Compound	Case	Theory	Remark	Fermi level above the amorphous In2O3 VBM at which charge states +3 and +1 have equal formation energy [eV]
an O vacancy with added H near the interface of amorphous HfO2 on amorphous In2O3	2.0 Å into the amorphous HfO2 from interface 1	TASK	one site in one model; one charge is only metastable; the passivant doesn't stay bonded at the defect; the same calculation in HSE06 missed its lab check	2.27